RuTi (Pm-3m), interstitial O diffusion, highest-energy TS for 3D migration, O coordination: 2 Ti + 3 Ru by r2SCAN => lower vibrational energy ħω of O perpendicular to the migration path (host atoms fixed) 57 meV, upper local-mode energy ħω_⊥ of oxygen transverse to the path (frozen host) 94 meV
VC (Fm-3m), O bound to the V vacancy, 5-fold V-coordinated O, matrix C moved away from the lattice positions by r2SCAN (remark: run without spin, though r2SCAN would give the crystal moments) => O vibrational energy ħω (lowest of three modes, frozen host lattice) 44 meV, second-lowest of the three local vibrational mode energies of O (host atoms fixed) 46 meV, highest vibrational mode energy ħω of O (host atoms fixed) 55 meV